Calculated properties

crystal	space group	functional	enthalpy of formation [eV atom⁻¹]	measured
CaGaC3	P6/mmm	r²SCAN	-0.29	-
ScZrRh5P2	P4/mmm, no. 123	GGA-PBEsol	-1.05	-
Ti4MoC5	R-3m, no. 166	r²SCAN	-0.80	-
Zr3Tl4	P4/mbm, no. 127	r²SCAN	0.01	-
ferroelectric LiTaO3	R3c, no. 161	r²SCAN	-2.95	formation enthalpy = -1419.2 kJ/mol (hexagonal, 298 K)
Ca5Ga5Si3H2	R3m, no. 160	r²SCAN	-0.55	-
CsCaAlTe3	Cmcm, no. 63	r2SCAN+rVV10	-1.28	-
LuSc2Tc	P4/mmm	r2SCAN+rVV10	-0.07	-